crystal & space group & case & theory & remark & result \\
\hline
reaction Hf(CH3)2Cp2* → Hf(CH3)2(Cp)* + (Cp)* on Hf/N-terminated HfN(100) & - & - & r²SCAN+rVV10//rev-vdW-DF2 & the same calculation in rev-vdW-DF2 missed its lab check; an adsorbed state has a lower form, perhaps behind a barrier; the saddle is mainly another motion than the bond's breaking & reaction barrier measured from the adsorbed reactant 0.86 eV \\
unsupported 6-cation-layer (100) slab cleaved from ferroelectric o-ZrO2 (Pca21) & - & polar axis c, 1×2 cell, bare, doped with 2 Sc for Zr and 1 O vacancy per 51 Å² cell, dopants in the middle layers & LDA on r²SCAN+rVV10 geometries & not checked against measurements; includes a rearrangement of a face & Sc doping energy relative to bixbyite Sc2O3 as reactant and monoclinic ZrO2 as product 0.515 eV per Sc; absolute change in vacuum-level offset upon doping 0.17 eV \\
interstitial H near the interface of GeO2 on Ge(001) & - & 2.5 Å into the Ge from interface 2, bonded to 1 O at charge +1, bonded to 1 Ge at charge -1 & TASK & one site in one model; shallow levels aren't counted; includes a wider rearrangement of the stack & thermodynamically stable charge state across the entire band gap of Ge -1 e \\
indium gallium oxide (amorphous, 1 In per 1 Ga) & - & O atom (bonded to 3 In and 1 Ga; 2.72 Å from the defect) at an O vacancy holding two H (charge +2; as one H on metal and a hydroxyl; the missing O was bonded to 3 Ga; nearest metals Ga at 1.9 Å, Ga at 2.0 Å, Ga at 2.4 Å, In at 3.3 Å and Ga at 3.3 Å) & LAK on r²SCAN geometries & such values missed their lab check; a learned potential made the glass & ¹⁷O quadrupolar coupling constant C_Q -1.56 MHz \\
bare GaSb(110) & - & etch step *SbH2 + *SbH → *Sb + SbH3(g) (SbH3 forming from SbH2 and a neighbouring SbH; once the site has reacted with 3 HBr), 1.58 nm² cell & r²SCAN+rVV10 & not checked against measurements; a better way to the gas may need less; includes a rearrangement after desorption; other bonds change too & desorption energy E_des of the volatile product 0.71 eV \\
second transition state for Si–N bond cleavage by aqueous F⁻ in the SiCN cluster model SiF3-NHCH3 & - & 3 further explicit waters, etchant at 1 mol/L, associative path; at this point: Si-O forms & ωB97M-V/SMD//B3LYP-D4 & - & Si(central)–N(leaving) Wiberg index 0.68; IAO atomic charge at the Si centre 1.96 e; intrinsic atomic orbital (IAO) charge of the departing nitrogen -0.84 e; WBI(Si–O, forming) 0.17 \\
Pd(111) (clean surface) & - & surface Pd atom (bonded to H and 9 Pd; level with the adsorbate-free surface's top heavy atom; one of 2 alike) beside reacted HCl (split into Cl (on Pd) and H (on Pd)), coverage 0.95 per nm² & r²SCAN+rVV10 & other products may be lower & Pd–H bond length 1.78 Å; minimum Pd–Pd bond length 2.71 Å; upper end of the Pd–Pd bond-length range 2.83 Å \\
intermediate in the aqueous cleavage of the Si-B bond of SiH2(OH)-BH3⁻ (a cluster model of boron-doped silicon) by water (helped by H3PO4) & - & 3 further explicit waters, etchant at 1 mol/L, direct path with no adduct; at this point: with the bond whole & B3LYP-D4/C-PCM & - & length of the Si–B bond to the leaving group 2.219 Å \\
HI* → H* + I*, CoAl(110), Al/Co-terminated, 3.3 I·nm⁻² pre-adsorbed & - & 0.91 nm² cell & harmonic transition-state theory on rev-vdW-DF2 & this method missed its lab check on clean surfaces' barriers; the saddle is mainly another motion than the bond's breaking & base-10 logarithm of the forward reaction rate constant in s⁻¹ at 200 °C 12.3; base-10 logarithm of the forward reaction rate constant in s⁻¹ at 300 °C 12.3; base-10 logarithm of the forward reaction rate constant in s⁻¹ at 400 °C 12.3; log10(k_rev/s⁻¹) at 300 °C, per site at unit coverages -8.8 \\
monoclinic ZrO2 & - & O self-interstitial, net spin 1 μB at charge -1 and 0 μB at charge -2 & HISS & one charge is never the lowest (negative U); the host also self-traps holes; such barriers missed their lab check, and real ones can be far lower & ΔEb for h⁺ capture (Marcus), initial charge state -2 0.07 eV \\
diffusion of the pair of substitutional Al and a vacancy on Ni sites along the (110) twin boundary in MnP-type NiSi & - & - & r²SCAN & not checked against measurements; a path might leave an antisite behind & ΔEm ([001]) 2.18 eV; ΔEm ([1-10]) 2.18 eV; lowest-direction migration energy relative to bulk -0.05 eV; migration barrier in the easiest direction minus the bulk's, plus the segregation energy -1.09 eV \\
hexagonal Ru & P63/mmc & S(i) migration & RPBE on rescaled r²SCAN geometries & not checked against measurements; the small cell strains the interstitial, raising its energy; the small cell strains the saddle, raising its energy & migration barrier for 3D diffusion without ZPE correction 1.02 eV; migration energy Em for three-dimensional diffusion including r2SCAN ZPE 1.01 eV \\
NH4⁺-assisted cleavage by F⁻ of the Ge–Si bond in a GeH2(OH)-SiH3 cluster representing SiGe in water & - & 3 further explicit waters, etchant at 1 mol/L, its parts already together, associative path & ωB97M-V/SMD//B3LYP-D4 & this method missed its lab check; ωB97M-V's barriers for Ge and SiGe are far above those from measured etch rates & gas-phase electronic term ΔE‡_gas of the Gibbs energy of activation at 25 °C 113.5 kJ/mol; solvation part of ΔG_act (continuum model, T = 25 °C) -22.0 kJ/mol; ZPE correction to the activation free energy at 25 °C -7.3 kJ/mol; ΔH‡_thermal (25 °C, excl. ZPE) 0.5 kJ/mol; -TΔS term in the Gibbs free energy barrier at 25 °C 50.3 kJ/mol \\
diamond-cubic Ge & Fd-3m & C on Ge's site next to Sb on Ge's site, at the measured lattice, charge +1, C3v symmetry, local vibrational mode: the highest of 2, 2-fold degenerate & r²SCAN & - & harmonic wavenumber 514 cm⁻¹; vibrational wavenumber in the harmonic approximation using a cell with 64 sites and a single k point 525 cm⁻¹; harmonic frequency with ¹³C substituted for ¹²C at the defect C atom 495 cm⁻¹ \\
In-Ga-Zn oxide (amorphous, 2:3:1 metal atomic ratio) & - & O atom (neighbours In at 2.08 Å (which has 5 O), In at 2.08 Å (6 O), Zn at 2.15 Å (5 O), In at 2.50 Å (5 O); 3.76 Å from the defect) at an O vacancy (charge 0; the missing O was bonded to 3 In and 1 Ga; nearest metals In at 1.7 Å, In at 2.3 Å, Ga at 2.5 Å, Ga at 2.8 Å and In at 2.8 Å) & LAK on r²SCAN geometries & such values missed their lab check; a learned potential made the glass & ¹⁷O quadrupolar coupling constant C_Q 3.06 MHz; asymmetry parameter of the nuclear quadrupole interaction 0.73 \\
As dangling bond bonded to three Ga in the HfO2/GaAs(110) interfacial region & - & 1.2 Å into the GaAs from interface 2, the lower (110) face of GaAs against HfO2, total charge 0, reaction: As-H → bare As + H in a nearby bond & HISS + transition-state theory with a kT/h prefactor & one path at one site in one model; the bonds that change differ from those named; not checked against measurements & lg(kf/s⁻¹), ZPE-corrected, at 125 °C -6.7; lg(kf/s⁻¹), ZPE-corrected, at 400 °C 1.5; base-10 logarithm of the reverse rate constant (s⁻¹) including zero-point energy at 125 °C -6.8; base-10 logarithm of the reverse rate constant (s⁻¹) including zero-point energy at 400 °C 1.5 \\
the reaction Ir(acac)(CO)2* → Ir(acac)(CO)* + CO* on Ir(111) precovered with 5.0 C2H5 per nm² & - & 1.61 nm² cell, acac: acetylacetonate & rev-vdW-DF2 & this method missed its lab check on clean surfaces' barriers & reaction barrier measured from the adsorbed reactant 0.22 eV; transition-state energy referenced to the vapor-phase reactant -1.19 eV; transition-state energy relative to that on the clean surface, both referenced to the gas phase 1.38 eV \\
ordered Hf0.5Zr0.5O2 & P-1 & Hf-site Mn, an ordered alloy & r²SCAN & - & no. of unpaired electrons for defect charge +2 1; no. of unpaired electrons for defect charge +1 2; no. of unpaired electrons for defect charge 0 3; no. of unpaired electrons for defect charge -1 4; no. of unpaired electrons for defect charge -2 5; local magnetic moment on the Mn atom in charge state +2, within its PAW sphere 2.58 μ_B \\
In-Ga-Zn oxide (amorphous, 1:4:1 metal atomic ratio) & - & O atom (bonded to 1 In and 2 Ga; 3.77 Å from the defect) at an O vacancy (charge 0; the missing O was bonded to 3 Ga; nearest metals Ga at 1.4 Å, Ga at 1.7 Å, Ga at 2.0 Å, Ga at 3.3 Å and Ga at 3.7 Å) & r²SCAN & such values missed their lab check; a learned potential made the glass; includes a lasting rearrangement of the glass & ¹⁷O quadrupolar coupling constant C_Q 5.05 MHz; asymmetry parameter of the nuclear quadrupole interaction 0.24 \\
α-cristobalite SiO2(101) with 4.9 single silanols per nm² & - & band of the O-H stretch of hydrogen-bonded OH bonded to Si (the lower in wavenumber of 2 such; one mode per cell) at the reacting site before the step In-O-H* + HfCl4 → In-O-HfCl3* + HCl (earlier: InMe3 binds at O-H and loses Me as CH4, then H2O replaces the grafted group's Me with OH, releasing CH4 (twice)), 1.6 nm² cell & rev-vdW-DF2 & - & mean bond distance of the stretching bonds 0.996 Å \\
ceria (CeO2) & Fm-3m & Ce-site Pt, with the pure elements as reservoirs & HSE06 & a hybrid suits this metal reservoir poorly; not checked against measurements & formation energy ΔEf with the Fermi level at the center of the bandgap 12.07 eV; energetically most favorable charge state, Fermi level halfway between VBM and CBM 0.00 e; formation energy at the VBM for charge state +2 8.94 eV; formation energy at the VBM for charge state 0 12.07 eV; formation energy at the VBM for charge state -2 16.06 eV \\
amorphous InGaZnO4 slab bearing 6.9 OH per square nanometer of surface & - & band of the O-H stretch of hydrogen-bonded OH bonded to Hf and In (one mode per cell) at the reacting site before the step O-H* + O-HfCl3* → (O)2HfCl2* + HCl (earlier: HfCl4 binds at O-H and loses Cl as HCl), 1.2 nm² cell & rev-vdW-DF2 & one small patch, and a learned potential made the glass & mean bond distance of the stretching bonds 1.013 Å \\
H-containing amorphous SiBCN (8 at.% H, simulated as Si28B24N54C8H10) & - & reaction B-N + CH3OH → B-OCH3 + H-N of one molecule with one B-N bond, mean over 3 typical bonds & rev-vdW-DF2 on r²SCAN+rVV10 geometries & the same calculation in r2SCAN+rVV10 missed its lab check on reaction energies; the glass is a bond-switching model; this glass's gap and easiest reactions may be those of defects; many such bonds gave no path; at some sites the attacked bond doesn't fully break & energy change on reaction, starting from the free gas and the gas-free glass (negative when favoured) 0.04 eV \\
4-atom Rh cluster on hydroxylated monoclinic HfO2(-111), with 2.3 terminal OH and 2.3 bridging OH per nm² & - & lowest form found, unreacted with the surface & GGA-PBEsol & the same calculation in r2SCAN+rVV10 missed its lab check; rests on an intact structure that is metastable against reacting with the surface & formation energy per metal atom (reference: bulk metal) 2.40 eV; per-atom atomisation energy of the adsorbed cluster into gas-phase atoms, leaving the clean slab 4.28 eV; reaction energy for dissociation into adsorbed fragments of 2 and 2 atoms 2.34 eV \\